Calculated properties

When the tantalum silicide TaSi2 (#12) (uniaxial strain ε = -3% along [001]) is calculated with OFR2, the D(E) averaged from about 0.2 eV below to about 0.2 eV above EF is 0.557 states/eV per atom.

When the zirconium palladium silicide Zr2PdSi2 (#71) (uniaxial strain ε = +3% along [010]) is calculated with DFT (r2SCAN), the D(E) averaged from about 0.2 eV below to about 0.2 eV above EF is 0.563 states/eV per atom, the strain energy Es is 9.565 meV atom⁻¹ and the uniaxial stress (tension positive) is 5.936 GPa.

When CeSc2In3 (P4/mmm) is calculated with OFR2, the D(E) averaged from about 0.2 eV below to about 0.2 eV above EF is 1.574 states/eV per atom.

We ran DFT-PBEsol on the Nb-Au compound NbAu (#123) (+2% biaxial strain in (001), no Poisson relaxation) and found that its D(E) averaged from about 0.2 eV below to about 0.2 eV above EF is 0.865 states/eV per atom, its average vF is 5.211 10⁵ m/s, its strain energy Es is 15.33 meV atom⁻¹ and its mean in-plane stress (negative in compression) is 7.244 GPa.

When W2TaSe4Te2 (#156) is calculated with r²SCAN+rVV10, the D(E) averaged from about 0.2 eV below to about 0.2 eV above EF is 0.526 states/eV per atom.

When the vanadium gallium germanide V4GaGe (#123) is calculated with DFT-PBEsol, the D(E) averaged from about 0.2 eV below to about 0.2 eV above EF is 0.774 states/eV per atom.

We ran r²SCAN+rVV10 on Ga5N4Sb (R3m) and found that its D(E) averaged from about 0.2 eV below to about 0.2 eV above EF is 0.103 states/eV per atom.

We ran SG4 on the Y-Ni-Sn compound YNiSn2 (#63) (same cell size and shape as YNiGe2) and found that its D(E) averaged from about 0.2 eV below to about 0.2 eV above EF is 0.368 states/eV per atom.

We ran DFT (r2SCAN) on the calcium scandium palladium germanide Ca2ScPd4Ge3 (#115) and found that its D(E) averaged from about 0.2 eV below to about 0.2 eV above EF is 0.456 states/eV per atom.

When AgPtAu6 (I4/mmm) is calculated with DFT-PBEsol, the D(E) averaged from about 0.2 eV below to about 0.2 eV above EF is 0.313 states/eV per atom.

When the thallium lithium manganese hydride Tl2LiMnH6 (#164) (same cell size and shape as Cs2LiMnH6) is calculated with DFT-PBEsol, the D(E) averaged from about 0.2 eV below to about 0.2 eV above EF is 0.383 states/eV per atom, the DOS spin polarization near EF is -82.07 %, the largest on-site spin moment is 2.278 μ_B and the element-resolved orbital moment for the most magnetic element is 0.006 μ_B.

We ran HSE12s on LuNiGa5 (P4/mmm) and found that its D(E) averaged from about 0.2 eV below to about 0.2 eV above EF is 0.337 states/eV per atom.

When the scandium manganese gold carbide Sc2MnAuC (#123) is calculated with DFT-PBEsol (remark: not the ground state), the D(E) averaged from about 0.2 eV below to about 0.2 eV above EF is 0.940 states/eV per atom, the DOS spin polarization near EF is -34.51 %, the element-resolved orbital moment for the most magnetic element is -0.010 μ_B, the G_Hill is 72.84 GPa, the VRH Young's modulus is 167.5 GPa and the c11 is 235.1 GPa.

We ran AM05 on the cobalt nickel tungsten phosphide CoNiW2P4 (#164) (4.5 GPa) and found that its D(E) averaged from about 0.2 eV below to about 0.2 eV above EF is 0.318 states/eV per atom.

We ran DFT (r2SCAN) on the Fe-Ni compound Fe4Ni5 (#139) and found that its D(E) averaged from about 0.2 eV below to about 0.2 eV above EF is 0.872 states/eV per atom, its DOS spin polarization near EF is -68.64 % and its largest on-site spin moment is 3.051 μ_B.

We ran rVV10 on the Cr-Pt-Sn compound CrPt6Sn (#123) (same cell size and shape as CrRh6Sn) and found that its D(E) averaged from about 0.2 eV below to about 0.2 eV above EF is 0.993 states/eV per atom, its DOS spin polarization near EF is 54.72 % and its largest on-site spin moment is 2.650 μ_B.

We ran DFT (r2SCAN) on the Sc-Ti-Pt compound ScTiPt (#189) and found that its D(E) averaged from about 0.2 eV below to about 0.2 eV above EF is 0.593 states/eV per atom.

When the Mn-Pt-Cu compound MnPtCu2 (#123) is calculated with DFT (LDA), the D(E) averaged from about 0.2 eV below to about 0.2 eV above EF is 0.467 states/eV per atom, the average vF is 4.436 10⁵ m/s, the DOS spin polarization near EF is -33.59 %, the G_Hill is 80.19 GPa, the VRH Young's modulus is 212.1 GPa and the c11 is 270.0 GPa.

We ran DFT (LDA) on Pd3Cu2In2 (R-3m) (+1% biaxial strain in the (0001) plane) and found that its D(E) averaged from about 0.2 eV below to about 0.2 eV above EF is 0.364 states/eV per atom.

When the Nb-Mo-Pt compound NbMoPt6 (#123) ((001) in-plane biaxial strain of -0.5%) is calculated with DFT (r2SCAN), the D(E) averaged from about 0.2 eV below to about 0.2 eV above EF is 0.685 states/eV per atom, the DOS spin polarization near EF is 71.40 % and the largest on-site spin moment is 1.897 μ_B.

We ran hybrid DFT (HSE06) on Al5AsSe4 (#71) and found that its D(E) averaged from about 0.2 eV below to about 0.2 eV above EF is 0.281 states/eV per atom.

When MnP-type PdGe ((001) in-plane biaxial strain of -2.4%) is calculated with WC, the D(E) averaged from about 0.2 eV below to about 0.2 eV above EF is 0.286 states/eV per atom.

We ran EV93 on ReNiZn4Cd2 (P4/mmm) and found that its D(E) averaged from about 0.2 eV below to about 0.2 eV above EF is 0.399 states/eV per atom.

We ran WC on the U-Co-Ga compound UCoGa5 (#123) ((001) in-plane biaxial strain of +1.5%) and found that its D(E) averaged from about 0.2 eV below to about 0.2 eV above EF is 0.640 states/eV per atom.